First-principles data

Formula; Space group; System; Theory; Remark; Result
non-crystalline In–Ga–Zn oxide with [In]:[Ga]:[Zn] = 10:1:1; -; "In atom (bonded to 5 O; 3.01 Å from the defect) at an O vacancy holding one H (charge -1; as H on metal; the missing O was bonded to 3 In and 1 Ga; nearest metals In at 1.8 Å, Ga at 1.9 Å, In at 2.4 Å, In at 2.8 Å and In at 3.4 Å)"; DFT (r2SCAN); "not checked against measurements; a learned potential made the glass; it may ionize in a larger cell; metals trap two of the electrons, and in HSE06 such forms are almost never as stable as charge +1; without the cell's charged background, about 0.2 eV higher per unit of positive charge; with the core hole its sign may differ"; "In 1s binding energy shift in the initial-state approximation, relative to the In mean in the pristine film 0.00 eV; ΔEB(In 1s, initial state) with respect to the same site in the defect-free cell 0.04 eV"
wurtzite gallium(III) nitride; -; oxygen substitutional on nitrogen complexed with a hydrogen interstitial, net spin 1 μB at charge +1 and 0 μB at charge 0, in a metastable form at charge +1; hybrid DFT (HSE06); "one charge is never the lowest (negative U); the pair isn't bound at some charges; such barriers missed their lab check, and real ones can be far lower"; "classical electron-capture energy barrier from the crossing of the configuration-coordinate curves, initial charge +1 0.15 eV; Marcus-theory energy barrier to electron capture, initial charge +1 0.23 eV; Marcus hole-capture barrier, q = 0 0.00 eV"
transition state of the gas-phase oxidative addition Rh(C2H4)(acac) + CH4 → RhH(C2H4)(acac)(CH3); -; "singlet path; acac: acetylacetonate"; ωB97X-D3(BJ); -; "magnitude of the imaginary vibrational frequency 303 cm^-1; sum of Hirshfeld charges on the atoms of the first reactant 0.10 e"
hydroxylated (101) face of α-cristobalite SiO2 with 4.9 OH nm⁻² present as single silanols; -; band of the O-H stretch of weakly hydrogen-bonded OH bonded to Si (one mode per cell) at the reacting site before the step O-HfCl3* + tBuOH → O-HfCl2(OtBu)* + HCl (earlier: HfCl4 binds at O-H and loses Cl as HCl), 1.6 nm² cell; rev-vdW-DF2; -; average interatomic distance in the bonds that stretch 0.974 Å
non-crystalline In–Ga–Zn oxide with [In]:[Ga]:[Zn] = 3:1:1; -; "O atom (bonded to 4 In; 3.86 Å from the defect) at an O vacancy holding one H (charge +1; as H on metal; the missing O was bonded to 1 In and 2 Ga; nearest metals Ga at 1.9 Å, Ga at 2.2 Å, In at 2.8 Å, In at 3.4 Å and In at 3.5 Å)"; HSE06 on r2SCAN geometries; "such values missed their lab check; a learned potential made the glass"; ¹⁷O NMR quadrupolar coupling parameter C_Q 2.14 MHz
a shorted capacitor of tetragonal (P4mm) PbTiO3 (001) on SrO-ended SrRuO3(001) and under Ir(001); -; 17 cation planes thick, ending in TiO2, cubic perovskite SrRuO3 and fcc Ir strained to fit the film, abrupt single-domain model, polarized away from the top interface, reached by spontaneous reversal from the opposite polarity; r2SCAN+rVV10; "the same calculation in HSE06 missed its lab check; carriers spilled into the film in r2SCAN+rVV10, so barriers and fields reflect a pinned band edge, not the interface"; "electron barrier Φe at the interface with negative bound polarization charge 0.52 eV; electron injection barrier at the electrode to which the polarization points -0.30 eV; p-type SBH (polarization away from the interface) 1.47 eV; EF − EV at the interface that the polarisation points towards 2.29 eV"
Zn(C2H5)2* → Zn(C2H5)* + C2H5* on the Mo(110) surface with 2.3 (Cp) nm⁻² preadsorbed; -; 1.75 nm² cell; optB88-vdW//rev-vdW-DF2; "the same calculation in rev-vdW-DF2 missed its lab check on clean surfaces' barriers; no saddle was found on the path"; "energy of the highest point on the proposed path relative to the adsorbed reactant 0.10 eV; E_max of the proposed path vs. gas-phase reactant -1.50 eV"
monoclinic hafnium dioxide; P21/c; tungsten substitutional on hafnium complexed with an oxygen vacancy, on the O site with 3 Hf neighbours at a mean 2.08 Å, net spin 2 μB at charge -2 and 1 μB at charge -3; HISS + one-dimensional multiphonon theory with HSE06 coupling; "the spin is unsure; other routes probably dominate; such values missed their lab check badly, and real capture can be far faster"; electron capture cross section by direct multiphonon emission at 300 K for the defect in charge state -2 1.2e-20 cm²
zinc-blende boron nitride; -; tantalum interstitial, in the growth that favours it most, with chemical potentials relative to the elements of -0.92 eV for Ta; r2SCAN with HSE06 band edges; "a lower state may be missing; an unsure finite-size correction; the guest may have taken a host atom's site; not checked against measurements"; defect formation energy ΔHD,q (q = +3, EF = EV) 12.84 eV
O_i near the a-SiO2/1L-MoS2 interface; -; 0.1 Å into the monolayer MoS2 from interface 1, bonded to 1 S at charge 0, bonded to 1 S at charge -2; HSE06+D3(BJ); "one site in one model; a charge may be bound only by the small cell; this method missed its lab check"; A_iso(95Mo) of the atom with the highest spin population, q = -1 8.3 MHz
α-Al2O3; R-3c; Ga on Al's site next to Mg on Al's site, charge +1, spin 1, about C1 symmetry; r2SCAN on HSE06 geometries; -; "total spin-up minus spin-down population of the Al atoms -0.04 electrons; total spin-up minus spin-down population of the Ga atoms 0.00 electrons; total spin-up minus spin-down population of the Mg atoms 0.00 electrons; total spin-up minus spin-down population of the O atoms 2.04 electrons"
(0001) surface of β-Si3N4 with OH and NH coverages of 6.0 and 6.0 nm⁻²; -; ordered monolayer of the silanetriol C7H10O3Si (O-H* + R-Si(OH)3 → O-Si(OH)2R* + H2O, R = benzyl), 2 molecules per nm², 1 per cell; r2SCAN+rVV10 on rev-vdW-DF2 geometries; "not checked against measurements; the silanes aren't cross-linked; the uncoated surface has a lower, rebuilt form"; monolayer formation energy per molecule from the uncoated substrate and the vapor (negative values favorable) -0.97 eV
non-crystalline In–Ga–Zn oxide with [In]:[Ga]:[Zn] = 2:3:1; -; "O atom (bonded to 1 In and 2 Ga; 3.62 Å from the defect) at an O vacancy (charge 0; the missing O was bonded to 1 In and 2 Ga; nearest metals Ga at 1.6 Å, Ga at 1.6 Å, In at 2.3 Å, Ga at 3.5 Å and Ga at 3.8 Å)"; LAK on r2SCAN geometries; "such values missed their lab check; a learned potential made the glass"; ¹⁷O NMR quadrupolar coupling parameter C_Q 4.58 MHz
α-quartz GeO2; P3121; Al on Ge's site next to Hf on Ge's site, charge 0, spin 1/2, about C1 symmetry, nucleus: Al with 4 O at 1.71 to 1.81 Å, part of the defect, 1.81 Å from the atom with the most spin; PBEsol on HSE06 geometries; HSE06, which gave the structure, may spread the hole too far; "²⁷Al nuclear quadrupole coupling constant (NQCC) 12.4 MHz; N↑ − N↓ in the atom's Voronoi cell -0.009 electrons"
sixfold-coordinated site on the α-AlF3 (01-12) surface; -; reaction Al* + 3 F* + 3 CH3COOH(g) → Al vacancy + Al(CH3COO)3(g) + 3 HF(g) at a top Al atom (originally bonded to 6 F), 1.92 nm² cell; r2SCAN+rVV10; this method missed its lab check on which materials etch; overall ΔE per removed atom 5.32 eV
non-crystalline In–Ga–Zn oxide with [In]:[Ga]:[Zn] = 5:1:3; -; O atom (bonded to 2 In and 1 Zn at 1.96 to 2.09 Å), defect-free, quenched sample 6; LAK on r2SCAN geometries; "such values missed their lab check; a learned potential made the glass"; ¹⁷O NMR quadrupolar coupling parameter C_Q 3.83 MHz